## GdCuAs2 in #129, (100) facet, 3.9 Å thick film
PBE results
avg. NN distance r_NN: 2.582 angstrom
film thickness measured between the outermost atomic centers: 3.421 angstrom
separation of the closest pair of atoms: 2.448 angstrom

## zinc-blende gallium antimonide, (110) facet, 10.7 Å thick film
LDA results
avg. NN distance r_NN: 2.612 angstrom
film thickness measured between the outermost atomic centers: 9.089 angstrom
separation of the closest pair of atoms: 2.595 angstrom

## GeSn2N4 in #11, (010) facet, 6.6 Å thick film
PBEsol results
avg. NN distance r_NN: 1.888 angstrom
film thickness measured between the outermost atomic centers: 5.736 angstrom
separation of the closest pair of atoms: 1.749 angstrom

## Ta2W2CN3 in P3m1, (11-20) surface, 4.4 Å film
PBEsol results
avg. NN distance r_NN: 2.078 angstrom
film thickness measured between the outermost atomic centers: 2.797 angstrom
separation of the closest pair of atoms: 2.040 angstrom

## MnFe in #221, (110) facet, 9.7 Å thick film
LDA results
remark: doubtful
avg. NN distance r_NN: 2.325 angstrom
film thickness measured between the outermost atomic centers: 8.079 angstrom
separation of the closest pair of atoms: 2.244 angstrom

## aluminum tantalate (AlTaO4) in #13, (001) facet, 9.8 Å thick film
PBEsol results
avg. NN distance r_NN: 1.866 angstrom
film thickness measured between the outermost atomic centers: 8.968 angstrom
separation of the closest pair of atoms: 1.824 angstrom

## CoCuSbAs in #156, (11-20) facet, 5.7 Å thick film
PBEsol results
avg. NN distance r_NN: 2.366 angstrom
film thickness measured between the outermost atomic centers: 4.378 angstrom
separation of the closest pair of atoms: 2.256 angstrom

## rock-salt titanium nitride in #225, (001) facet, 10.5 Å thick film
PBEsol results
avg. NN distance r_NN: 2.062 angstrom
film thickness measured between the outermost atomic centers: 8.546 angstrom
separation of the closest pair of atoms: 1.995 angstrom

## Ti2Zn, (001)-oriented slab, ~11 Å thick, outermost Ti replaced by Zr
PBEsol results
avg. NN distance r_NN: 2.773 angstrom
distance between the outermost atomic planes: 9.143 angstrom
nearest-neighbor distance between a substituted site and the rest of the film: 2.825 angstrom

## Hg2AsI in R3m, (11-20) surface, 6.7 Å film
PBEsol results
avg. NN distance r_NN: 2.589 angstrom
film thickness measured between the outermost atomic centers: 5.069 angstrom
separation of the closest pair of atoms: 2.500 angstrom

## Li2Sn5 in #127, (100) facet, 5.1 Å thick film
PBEsol results
avg. NN distance r_NN: 2.898 angstrom
film thickness measured between the outermost atomic centers: 2.682 angstrom
separation of the closest pair of atoms: 2.865 angstrom

## NiTeSe in P3m1, (11-20) surface, 9.3 Å film
r²SCAN results
avg. NN distance r_NN: 2.371 angstrom
film thickness measured between the outermost atomic centers: 7.758 angstrom
separation of the closest pair of atoms: 2.273 angstrom